Task: estimate the ωB97M-V/SMD//B3LYP-D4 result for the first transition state in the aqueous cleavage of the Si-O bond of Si(OH)2-O in the ring Si(OH)2O(SiH2O)4 (a cluster model of SiO2) by H3PO4 with H3O⁺ (3 further explicit waters, etchant at 1 mol/L, its parts already together, associative path; at this point: Si-O forms).
Answer: Wiberg bond index of the Si–O bond to the leaving group 0.63, partial charge on the central Si from IAO population analysis 1.90 e, charge of the departing O atom in the intrinsic atomic orbital basis -1.01 e and Wiberg bond order of the Si–O bond being formed 0.20

Task: estimate the ωB97M-V/SMD//B3LYP-D4 result for the second transition state in the aqueous cleavage of the Si-O bond of Si(NH2)3-OSiH3 (a cluster model of silicon oxynitride) by F⁻ with NH4⁺ (3 further explicit waters, etchant at 1 mol/L, its parts already together, associative path; at this point: H transfer).
Answer: Wiberg bond index of the Si–O bond to the leaving group 0.56, partial charge on the central Si from IAO population analysis 1.77 e and charge of the departing O atom in the intrinsic atomic orbital basis -1.02 e

Q: What does ωB97M-V/SMD//B3LYP-D4 give for the fourth transition state (TS4) of water attack on the Si-O bond of the SiO2 model cluster SiF3-OSi(OH)3 in aqueous solution (1 further explicit water, in pure water, associative path; at this point: Si-O breaks)?
A: The Wiberg bond index of the Si–O bond to the leaving group is 0.29, the partial charge on the central Si from IAO population analysis is 2.05 e and the charge of the departing O atom in the intrinsic atomic orbital basis is -0.86 e.

Q: What does ωB97M-V/SMD//B3LYP-D4 give for the first transition state in the aqueous cleavage of the Si-O bond of Si(OH)3-OSi(NH2)3 (a cluster model of silicon oxynitride) by F⁻ (3 further explicit waters, etchant at 1 mol/L, associative path; at this point: Si-F forms)?
A: The Wiberg bond index of the Si–O bond to the leaving group is 0.70, the partial charge on the central Si from IAO population analysis is 1.91 e, the charge of the departing O atom in the intrinsic atomic orbital basis is -1.01 e and the Wiberg bond order of the Si–F bond being formed is 0.23.